Crystal  Symmetry  Theory  Energy relative to the Aea2 structure [meV/atom]
sulfur dioxide  I4_1/amd  RPA@r2SCAN  1363